We ran vdW-DF-cx on A15 Nb3Ge (space group Pm-3n) and found that its ΔHf is -0.32 eV/atom.
We ran BLYP on SnGa2GeS6 (space group Fdd2, No. 43) and found that its ΔHf is -0.50 eV/atom.
When ZnBr2 (space group I41/acd, No. 142) is calculated with LAK, the ΔHf is -1.09 eV/atom. Measurements on it find a formation enthalpy of -328.65 kJ/mol (298.15 K).
We ran vdW-DF-cx on pyrite-type OsTe2 and found that its ΔHf is -0.07 eV/atom.
When Fe2P-type Pt2Ge (space group P-62m, No. 189) is calculated with revPBE, the ΔHf is -0.34 eV/atom.
When K3SmGa3B12S12I (space group P6322) is calculated with B3LYP, the ΔHf is -0.94 eV/atom.
When tetragonal BiOCl is calculated with LDA, the ΔHf is -1.54 eV/atom. Experimentally, it has a formation enthalpy of -87.3 kcal/mol (298 K).
When LBO (LiB3O5) is calculated with BEEF-vdW, with its ensemble's spread, the ΔHf is -2.41 eV/atom. As measured, it has a formation enthalpy of -1113.7 kcal/mol for Li2B6O10 (polycrystal, 298 K, solution calorimetry).
We ran vdW-DF2 on CdK3B5O10 (space group P21/c, No. 14) and found that its ΔHf is -2.46 eV/atom.
We ran BEEF-vdW, with its ensemble's spread on monoclinic Ni3Ta and found that its ΔHf is -0.34 eV/atom.
When In2Na2GeS6 (space group Cc, No. 9) is calculated with r2SCAN+D4, the ΔHf is -0.93 eV/atom.
We ran r2SCAN+rVV10 on Al4W (space group Cm, No. 8) and found that its ΔHf is -0.14 eV/atom.